Simulation summary

When the gas-phase dissociative ionization e⁻ + Ta(NtBu)(NMe2)3 → Ta(NMe2)3 + NtBu⁺ (rearranged) + 2 e⁻ is calculated with ωB97M-V//ωB97X-D3(BJ) (remark: not checked against measurements), the thermochemical threshold energy at 0 K is 12.14 eV. We ran PBEsol (partly with r²SCAN force constants) + 3- and 4-phonon and isotope scattering on zinc monoxide (remark: not checked against measurements; the longest shear waves are probably too slow) and found that its mean phonon scattering rate at 300 K (0.5 THz) is 5.6 ns⁻¹ and its mean phonon scattering rate at 300 K (1 THz) is 8.6 ns⁻¹. When the aqueous oxidation of the Si-H bond of Si-H on the dimer of a nine-atom cage cut from Si(100) and capped with H (a cluster model of silicon) by H2O2 (3 further explicit waters, etchant at 1 mol/L, multistep oxidation) is calculated with ωB97M-V/SMD//B3LYP-D4 (remark: this method missed its lab check), the gas-phase electronic part of the Gibbs energy barrier at 25 °C is 62.4 kJ/mol, the continuum solvation part of the Gibbs energy barrier at 25 °C is 32.5 kJ/mol, the zero-point part of the Gibbs energy barrier at 25 °C is -5.4 kJ/mol, the thermal enthalpy part of the Gibbs energy barrier at 25 °C is 2.2 kJ/mol and the entropic (-TΔS) part of the Gibbs energy barrier at 25 °C is 47.8 kJ/mol. We ran PBEsol on the Si vacancy defect on the FeB-type TiSi(110) surface terminated by both Si and Ti atoms (ideal bulk-truncated surface) (remark: not checked against measurements; uses lower magnetic states in which it wasn't relaxed; another, rearranged cut of this plane is lower; this ideal face wouldn't be stable in equilibrium) and found that its effective formation energy (against the bulk, stoichiometric crystal at 300 °C) is 1.71 eV. When molecular O2 trapped interstitially in an amorphous In/Ga/Zn oxide, In:Ga:Zn = 2:1:1 (at a site beside a void where it rests at charge 0 as a triplet O2 molecule, with O bonded to In at 2.61 Å, and O bonded to Zn at 2.30 Å) is calculated with DD-PBE0 (remark: a learned potential made the glass; not checked against measurements, and a related check on crystals missed; one site in one model; includes a lasting rearrangement of the glass), the transition level below conduction band (0/-2) is 1.20 eV, the transition level below conduction band (0/-1) is 1.38 eV and the transition level below conduction band (-1/-2) is 1.03 eV. We ran r²SCAN+rVV10 on atomic O adsorbed on amorphous Si3N4 with 4.3 NH2 and 4.3 NH per nm² (coverage 0.86 per nm²) (remark: one small patch, and a learned potential made the glass; the surface is metastable, as it has a lower form; a bond of the surface opens) and found that its shortest bond from adsorbate O to surface Si is 1.67 Å and its shortest bond from adsorbate O to surface N is 1.48 Å. When the gas-phase dissociation SiCpH → SiH + Cp is calculated with r²SCAN-D4//ωB97X-D3(BJ) (remark: not checked against measurements), the bond dissociation energy at 0 K is 3.02 eV. When antipolar orthorhombic (Pbca) HfO2 with Ce on 6.25% of the cation sites (clamped to the polar phase's (111) plane at -3% biaxial strain, in its own lowest orientation, one quasi-random Hf30Ce2O64 cell) is calculated with r²SCAN (remark: not checked against measurements), the energy relative to the polar Pca21 film is -13.5 meV per formula unit. When the removal of one surface atom as ZnF2(g) on rearranged form of amorphous InGaZnO4 with OH, after replacing 5.2 OH per nm² by F (1.16 nm² cell) is calculated with r²SCAN+rVV10 (remark: not checked against measurements; an upper bound; one patch of a glass that a learned potential made), the removal energy (at the easiest site found, with any ligands taken from the surface) is 4.74 eV. When N on Al's site in wurtzite AlN (space group P63mc) (in its lowest form at each charge) is calculated with DD-r²SCAN (remark: not checked against measurements), the relaxation volume (charge 0) is -6.0 Å³, the slope of the formation energy with tensile biaxial strain in the (001) plane (charge 0) is 65 meV/%, the slope of the formation energy with tensile strain under uniaxial stress along [100] (charge 0, minimum over orientations) is -26 meV/% and the slope of the formation energy with tensile strain under uniaxial stress along [100] (charge 0, maximum over orientations) is 122 meV/%. We ran HSE06 on r²SCAN geometries on an In atom (bonded to 6 O; to 5 O without the defect; 2.70 Å from the defect) at interstitial H (charge +1; as a hydroxyl; nearest metals Zn at 2.5 Å, Zn at 2.5 Å, Zn at 2.5 Å, In at 2.6 Å and In at 2.7 Å) in amorphous InGaZnO_x (In/Ga/Zn molar ratio 2/1/2) (remark: such values missed their lab check, which had only other elements; a learned potential made the glass; the structure isn't a minimum in HSE06) and found that its quadrupole coupling C_Q of ¹¹⁵In is 214 MHz. When the surface reaction CHC(CF3)O(ads) + O(ads) → CC(CF3)O(ads) + OH(ads) on Ir(111) is calculated with harmonic transition-state theory on r²SCAN+rVV10//rev-vdW-DF2 (remark: the same calculation in rev-vdW-DF2 missed its lab check on barriers), the log10 of the forward rate constant in s⁻¹ (200 °C, per site at unit coverages) is -1.5, the log10 of the forward rate constant in s⁻¹ (300 °C, per site at unit coverages) is 1.1, the log10 of the forward rate constant in s⁻¹ (400 °C, per site at unit coverages) is 2.9 and the log10 of the backward rate constant in s⁻¹ (300 °C, per site at unit coverages) is 3.0. When a free-standing 1.15 nm thick (111) film of aluminium (space group Fm-3m, no. 225) (thickness: 5 atomic layers, top-side adsorbate: ordered F at 7.3 atoms/nm², temperature: 300 K, transport direction: [10-1]) is calculated with r²SCAN (remark: not checked against measurements), the ballistic conductance per width is 15.4 G₀/nm, the ballistic conductance per cross-sectional area is 1.04 ×10¹⁵ S/m², the ratio to the bulk's ballistic conductance per area is 0.757, the ratio to the bulk's conductivity (at the same constant relaxation time) is 0.500 and the ratio to the clean film's ballistic conductance (along the same crystal direction) is 0.752. We ran r²SCAN+rVV10 on AlMe3 adsorbed on hydroxylated α-Al2O3(0001), with 15.3 bridging OH per nm² (molecular adsorption, coverage 0.73 nm⁻²) and found that its shortest bond from adsorbate Al to surface O is 1.93 Å and its largest change in Al-C bond length on adsorption is 0.046 Å. We ran HSE06 on the Os_i defect in elemental silicon (charge +1, spin 1/2, about D2d symmetry, nucleus: Si with 4 Si at 2.35 Å, 5.95 Å from the atom with the most spin, mean of 4 alike) (remark: sensitive to the k-mesh) and found that its net spin on the atom (in its Voronoi cell) is 0.007 electrons, its net s spin on the atom (in its PAW sphere) is 0.001 electrons and its net p spin on the atom (in its PAW sphere) is 0.002 electrons. We ran LAK with a full core hole on r²SCAN geometries on the O atom (of those within 4 Å) whose 1s level changes most at an O vacancy (charge 0) in amorphous InGaZnO_x (In/Ga/Zn molar ratio 3/1/1) (remark: such values missed their lab check; a learned potential made the glass; some sites may ionize in a larger cell; some sites include a lasting rearrangement of the glass) and found that its shift of the onset of the O K-edge absorption (relative to the same atom without the defect, mean over 16 sites) is -0.30 eV, its shift of the onset of the O K-edge absorption (relative to the same atom without the defect, lowest of 16 sites) is -0.81 eV, its shift of the onset of the O K-edge absorption (relative to the same atom without the defect, highest of 16 sites) is -0.03 eV, its scatter (1σ) of the shift of the onset of the O K-edge absorption (over 16 sites) is 0.24 eV, its shift of the onset of the O K-edge absorption (relative to the same atom without the defect, mean over the 3 sites where it's bonded to 3 In) is -0.40 eV and its shift of the onset of the O K-edge absorption (relative to the same atom without the defect, mean over the 3 sites where it's bonded to 3 In and 1 Ga) is -0.49 eV.